Computed values

Crystal	Space group	Case	Method	Remark	Result
amorphous mixed oxide of indium, gallium and zinc in the atomic proportions 5:1:3	-	O atom (of a hydroxyl; neighbours Zn at 2.06 Å (which has 4 O), Zn at 2.09 Å (4 O), In at 2.27 Å (4 O); H at 0.987 Å; 0.99 Å from the defect) at an O vacancy holding two H (charge +2; as one H on metal and a hydroxyl; the missing O was bonded to 2 In, 1 Ga and 1 Zn; nearest metals In at 2.2 Å, Zn at 2.2 Å, In at 2.3 Å, Ga at 2.3 Å and In at 3.4 Å)	LAK on r2SCAN geometries	such values missed their lab check; a learned potential made the glass	quadrupole coupling C_Q of ¹⁷O -5.11 MHz; field-gradient asymmetry η 0.28
galena (PbS)	Fm-3m	Ca on Pb's site	DD-RSH-CAM	-	distance from the Ca atom to its nearest neighbour, S (charge 0) 2.86 Å; displacement of the Ca atom from the lattice site (charge 0) 0.01 Å